Cl-modified Mo(110) (3.6 Cl nm⁻² added to the bare surface), recoil ejection of MoCl from the surface, MoCl kicked as a unit along the outward surface normal, shared ligands included, bound by 10 Mo-Mo and 2 Cl-Mo bonds, Mo 1.92 Å below the topmost atom, 0.84 nm² supercell, T = 0 K, one 9.604 eV recoil trajectory by r2SCAN molecular dynamics => force pulling the MoCl back (at 146.63 fs) 1.20 eV/Å, force pulling the MoCl back (at 186.82 fs) 0.60 eV/Å, force pulling the MoCl back (at 235.14 fs) 0.27 eV/Å